polar orthorhombic (Pca21) Hf0.5Zr0.5O2 with Gd on 6.25% of the cation sites and compensating vacancies on 1.56% of the O sites, clamped to the polar phase's (111) plane at +1% biaxial strain, in its own lowest orientation, one quasi-random Hf15Zr15Gd2O63 cell by r2SCAN+rVV10 -> effective coordination number of O 3.4, mean bond length of O 2.147 Å
Y/Ta co-substituted ZrO$_2$ (monoclinic, P21/c) with cation fractions of 6.25% and 6.25%, respectively, ε$_{xx}$ = ε$_{yy}$ = +2% referred to the polar phase's (001) plane, this phase's own lowest-energy orientation, one SQS realization, Zr$_{28}$Y$_2$Ta$_2$O$_{64}$ by r2SCAN+rVV10 -> effective coordination number of O 3.4, mean bond length of O 2.139 Å
polar orthorhombic Hf$_{0.5}$Zr$_{0.5}$O$_2$ (space group 29) with cation-site Dy at 18.8% and compensating O vacancies on 4.69% of the O sublattice, no applied stress, one SQS realization with cell contents Hf$_{13}$Zr$_{13}$Dy$_6$O$_{61}$ by r2SCAN+rVV10 (remark: the polar phase is strongly distorted; a more distorted form of the stress-free polar phase is lower) -> effective coordination number of O 3.3, mean bond length of O 2.151 Å
tetragonal (P42/nmc) Hf0.5Zr0.5O2 with Sr on 3.12% of the cation sites and compensating vacancies on 1.56% of the O sites, clamped to the polar phase's (111) plane at 0% biaxial strain, in its own lowest orientation, one quasi-random Zr16Hf15SrO63 cell by r2SCAN+rVV10 -> effective coordination number of O 3.3, mean bond length of O 2.145 Å
polar orthorhombic (Pca21) Hf0.5Zr0.5O2 with Yb on 12.5% of the cation sites and compensating vacancies on 3.12% of the O sites, stress-free, one quasi-random Hf14Zr14Yb4O62 cell by r2SCAN+rVV10 -> effective coordination number of O 3.4, mean bond length of O 2.142 Å
B-doped m-Hf$_{0.5}$Zr$_{0.5}$O$_2$ (P21/c), 12.5 cat% B, with 3.12% compensating O vacancies, no applied stress, one SQS realization with cell contents Hf$_{14}$Zr$_{14}$B$_4$O$_{62}$ by r2SCAN+rVV10 -> effective coordination number of O 2.9, mean bond length of O 1.977 Å
(La, Y)-codoped HfO$_2$ in the antipolar Pbca structure (6.25% and 6.25% cation substitution, respectively, with compensating vacancies at 3.12% of O sites), no applied stress, one SQS realization with cell contents Hf$_{28}$La$_2$Y$_2$O$_{62}$ by r2SCAN+rVV10 -> effective coordination number of O 3.3, mean bond length of O 2.136 Å
polar orthorhombic Hf$_{0.5}$Zr$_{0.5}$O$_2$ (space group 29) with cation-site Sb at 12.5% and compensating O vacancies on 3.12% of the O sublattice, no applied stress, one SQS realization with cell contents Hf$_{14}$Zr$_{14}$Sb$_4$O$_{62}$ by r2SCAN+rVV10 -> effective coordination number of O 3.2, mean bond length of O 2.130 Å
P21/c-phase ZrO$_2$ with 6.25% of cation sites Y, 3.12% of cation sites Si and 1.56% of O sites vacant to compensate charge, no applied stress, one SQS realization with cell contents Zr$_{29}$Y$_2$SiO$_{63}$ by r2SCAN+rVV10 -> effective coordination number of O 3.2, mean bond length of O 2.109 Å
Ni-doped m-Hf$_{0.5}$Zr$_{0.5}$O$_2$ (P21/c), 9.38 cat% Ni, with 4.69% compensating O vacancies, no applied stress, one SQS realization with cell contents Zr$_{15}$Hf$_{14}$Ni$_3$O$_{61}$ by r2SCAN+rVV10 -> effective coordination number of O 3.4, mean bond length of O 2.117 Å
P21/c monoclinic phase of Hf$_{0.5}$Zr$_{0.5}$O$_2$ with Ge dopants occupying 6.25% of cation sites, ε$_{xx}$ = ε$_{yy}$ = +1% referred to the polar phase's (001) plane, this phase's own lowest-energy orientation, one SQS realization, Hf$_{15}$Zr$_{15}$Ge$_2$O$_{64}$ by r2SCAN+rVV10 -> effective coordination number of O 3.3, mean bond length of O 2.106 Å
polar orthorhombic (Pca21) ZrO2 with La on 12.5% of the cation sites and Nb on 12.5% of the cation sites, stress-free, one quasi-random Zr24La4Nb4O64 cell by r2SCAN+rVV10 (remark: the polar phase is strongly distorted) -> effective coordination number of O 2.9, mean bond length of O 2.123 Å
Eu-doped m-Hf$_{0.5}$Zr$_{0.5}$O$_2$ (P21/c), 6.25 cat% Eu, with 1.56% compensating O vacancies, no applied stress, one SQS realization with cell contents Hf$_{15}$Zr$_{15}$Eu$_2$O$_{63}$ by r2SCAN+rVV10 -> effective coordination number of O 3.4, mean bond length of O 2.138 Å
tetragonal (P42/nmc) ZrO$_2$ co-doped with Gd on 6.25% and Ce on 3.12% of the cation sites, with compensating vacancies on 1.56% of the O sites, no applied stress, one SQS realization with cell contents Zr$_{29}$Gd$_2$CeO$_{63}$ by r2SCAN+rVV10 -> effective coordination number of O 3.4, mean bond length of O 2.171 Å